compound, space group, system, theory, remark, result
CdCu2SiSe4, I-4, "biaxial ε_∥ = +2.4%, (001) plane", PBEsol, -, mean electron effective mass 0.06 m_e
GeSb2S4, -, sheet, PBEsol, doubtful, ionization energy 5.89 eV
ordered NaTa0.5Nb0.5O3, R3, "biaxial ε_∥ = +2%, (0001) plane", LDA, -, volume 12.7 Å³/atom
ordered Hf0.5Ti0.5Si, Pmc21, -, revTPSS, -, density of states within about 0.2 eV of the Fermi level 0.262 states/eV per atom
CsPbI3, P4/mbm, -, PBEsol, -, hole mass (harmonic mean over directions) 0.222 m_e
Ni5PdFeMn, Amm2, -, PBE, -, lattice constant a 3.612 Å; lattice constant b 7.242 Å; lattice constant c 7.278 Å; density 8.909 g/cm³; mean distance to the nearest neighbour 2.500 Å; shortest distance from Ni to its first shell of neighbours 2.469 Å
CoK6O4, P63mc, -, r2SCAN, -, net magnetic moment 0.00 μB/atom
TlGaCu2S4, I-4, -, MACE-MPA-0+D3(BJ) (machine-learned potential), -, elastic constant C44 33.29 GPa; Poisson's ratio (Hill average) 0.356; longitudinal speed of sound in a polycrystal 4.343 km/s; transverse speed of sound in a polycrystal 2.054 km/s; elastic Debye temperature 253.1 K
Ti2HfSi3C6, P31m, -, MACE-MPA-0 (machine-learned potential), -, formation energy -0.12 eV/atom
magnesium silicon phosphide, R-3m, -, PET-OMAD-S (machine-learned potential), -, formation energy -0.28 eV/atom
TlAlPAs, P3m1, -, PBEsol, -, volume 24.8 Å³/atom
InB2P3, Cmcm, -, rev-vdW-DF2, -, volume 16.3 Å³/atom